{"formula": "beryllium in place of an ruthenium atom in amorphous Ru50Ta50", "case": "averaged over the different sites", "xc": "DFT (r2SCAN)", "remark": "this method missed its lab check; a learned potential made the glass; only 2 sites gave a value; sites were chosen for an easy hop of the host's atom", "ΔQ relative to Ru self-diffusion (ΔEm − Eb, vacancy mechanism, Eb > 0 for attraction) [eV]": 0.47}
{"formula": "gold in place of an ruthenium atom in amorphous Ru70Ta30", "case": "averaged over the different sites", "xc": "DFT (r2SCAN)", "remark": "this method missed its lab check; a learned potential made the glass; only 2 sites gave a value; sites were chosen for an easy hop of the host's atom", "ΔQ relative to Ru self-diffusion (ΔEm − Eb, vacancy mechanism, Eb > 0 for attraction) [eV]": -0.63}
{"formula": "germanium in place of an ruthenium atom in amorphous Ru72B28", "case": "averaged over the different sites", "xc": "PBEsol on r²SCAN geometries", "remark": "the same calculation in r2SCAN missed its lab check; a learned potential made the glass; some hops end in hardly any well; some hops don't start from their lowest state; some hops differ from the host atom's; only 2 sites gave a value; sites were chosen for an easy hop of the host's atom", "ΔQ relative to Ru self-diffusion (ΔEm − Eb, vacancy mechanism, Eb > 0 for attraction) [eV]": -0.92}
{"formula": "Zn on Ru's site in amorphous Ru70Ta30", "case": "mean over sites", "xc": "RPBE on r²SCAN geometries", "remark": "the same calculation in r2SCAN missed its lab check; a learned potential made the glass; sites were chosen for an easy hop of the host's atom", "ΔQ relative to Ru self-diffusion (ΔEm − Eb, vacancy mechanism, Eb > 0 for attraction) [eV]": -0.47}